Calculated properties

crystal & case & method & remark & result \\
\hline
amorphous InGaZnO_x (In/Ga/Zn molar ratio 1/1/2) & Ga atom (with a share of the trapped electrons; neighbours O at 1.90, 1.93 and 2.14 Å; nearest metal Ga at 2.55 Å; 1.46 Å from the defect) at an O vacancy (charge 0; the missing O was bonded to 2 Ga and 1 Zn; nearest metals Ga at 1.5 Å, Ga at 1.8 Å, Ga at 3.2 Å, Zn at 3.3 Å and Zn at 3.4 Å) & LAK on r2SCAN geometries & such values missed their lab check; a learned potential made the glass; includes a lasting rearrangement of the glass; the sign means little, as η is near 1 & quadrupole coupling C_Q of ⁷¹Ga -22.8 MHz; field-gradient asymmetry η 0.96 \\
amorphous InGaZnO_x (In/Ga/Zn molar ratio 4/2/3) & Ga atom (bonded to 4 O; 2.77 Å from the defect) at interstitial H (charge -1; as H on metal; nearest metals In at 1.8 Å, Zn at 1.8 Å, Ga at 2.8 Å, In at 2.9 Å and Zn at 3.0 Å) & r²SCAN & such values missed their lab check; a learned potential made the glass; usually not the lowest form at this charge & quadrupole coupling C_Q of ⁷¹Ga -23.4 MHz; field-gradient asymmetry η 0.60 \\
amorphous InGaZnO_x (In/Ga/Zn molar ratio 1/2/1) & Ga atom (bonded to 4 O; 3.06 Å from the defect) (the higher in coupling of 2 such) at interstitial H (charge +1; as a hydroxyl; nearest metals Ga at 2.4 Å, Ga at 2.4 Å, Zn at 2.4 Å, Ga at 2.7 Å and Zn at 2.8 Å) & HSE06 on r2SCAN geometries & such values missed their lab check; a learned potential made the glass & quadrupole coupling C_Q of ⁷¹Ga 23.6 MHz \\
amorphous InGaZnO_x (In/Ga/Zn molar ratio 2/3/1) & Ga atom (bonded to 5 O; 3.56 Å from the defect) at an O vacancy holding one H (charge +1; as H on metal; the missing O was bonded to 1 In and 2 Ga; nearest metals Ga at 1.8 Å, In at 2.2 Å, Ga at 2.9 Å, Ga at 3.4 Å and Ga at 3.6 Å) & LAK on r2SCAN geometries & such values missed their lab check; a learned potential made the glass; includes a lasting rearrangement of the glass & quadrupole coupling C_Q of ⁷¹Ga 10.8 MHz \\
amorphous In-Ga-Zn oxide (In:Ga:Zn = 1:3:2) & Ga atom (bonded to 4 O at 1.79 to 1.91 Å), defect-free, quenched sample 1 & r²SCAN & such values missed their lab check; a learned potential made the glass & quadrupole coupling C_Q of ⁷¹Ga 16.8 MHz; field-gradient asymmetry η 0.51 \\
amorphous In-Ga oxide (In:Ga = 1:1) & Ga atom (bonded to 4 O; 2.74 Å from the defect) at interstitial H (charge +1; as a hydroxyl; nearest metals Ga at 2.5 Å, Ga at 2.7 Å, In at 2.7 Å, In at 2.7 Å and Ga at 2.8 Å) & r²SCAN & such values missed their lab check; a learned potential made the glass & quadrupole coupling C_Q of ⁷¹Ga 30.5 MHz; field-gradient asymmetry η 0.27 \\
amorphous InGaZnO4 of low density (4.75 g/cm³) & Ga atom (bonded to 4 O; 3.94 Å from the defect) at interstitial H (charge +1; as a hydroxyl; nearest metals Ga at 2.5 Å, Ga at 2.7 Å, In at 2.8 Å, Ga at 3.3 Å and Ga at 3.9 Å) & HSE06 on r2SCAN geometries & such values missed their lab check; a learned potential made the glass; includes a lasting rearrangement of the glass & quadrupole coupling C_Q of ⁷¹Ga 13.7 MHz \\
Ga$_2$O$_3$ in the amorphous state & Ga atom (bonded to 6 O at 1.90 to 2.09 Å) (the lower in coupling of 2 such), defect-free, melt-quenched sample 1 & r²SCAN & such values missed their lab check; a learned potential made the glass & quadrupole coupling C_Q of ⁷¹Ga 7.8 MHz; field-gradient asymmetry η 0.86 \\
amorphous In-Ga-O with In:Ga = 2:1 & Ga atom (bonded to 5 O; 3.77 Å from the defect) at interstitial H (charge -1; as H on metal; nearest metals Ga at 1.8 Å, In at 1.8 Å, In at 2.9 Å, Ga at 3.0 Å and Ga at 3.3 Å) & r²SCAN & such values missed their lab check; a learned potential made the glass; usually not the lowest form at this charge & quadrupole coupling C_Q of ⁷¹Ga -23.4 MHz; field-gradient asymmetry η 0.14 \\
amorphous In-Ga-Zn oxide (In:Ga:Zn = 1:4:1) & Ga atom (bonded to 4 O; 3.57 Å from the defect) at an O vacancy holding two H (charge +2; as one H on metal and a hydroxyl; the missing O was bonded to 1 In and 2 Ga; nearest metals Ga at 1.6 Å, Ga at 2.0 Å, In at 2.6 Å, Ga at 3.2 Å and Ga at 3.3 Å) & LAK on r2SCAN geometries & such values missed their lab check; a learned potential made the glass & quadrupole coupling C_Q of ⁷¹Ga 14.1 MHz \\
amorphous In-Ga oxide (In:Ga = 3:1) & Ga atom (bonded to 4 O; 3.18 Å from the defect) at interstitial H (charge -1; as H on metal; nearest metals In at 1.8 Å, In at 1.9 Å, Ga at 2.8 Å, Ga at 3.2 Å and In at 3.5 Å) & r²SCAN & such values missed their lab check; a learned potential made the glass; usually not the lowest form at this charge & quadrupole coupling C_Q of ⁷¹Ga -20.0 MHz; field-gradient asymmetry η 0.31 \\
amorphous In-Ga-O with In:Ga = 1:5 & Ga atom (bonded to 4 O and 1 H; to 5 O without the defect; 1.87 Å from the defect) at an O vacancy holding one H (charge +1; as H on metal; the missing O was bonded to 3 Ga; nearest metals Ga at 1.9 Å, Ga at 2.1 Å, Ga at 2.3 Å, In at 3.0 Å and Ga at 3.4 Å) & LAK on r2SCAN geometries & such values missed their lab check; a learned potential made the glass & quadrupole coupling C_Q of ⁷¹Ga -28.6 MHz \\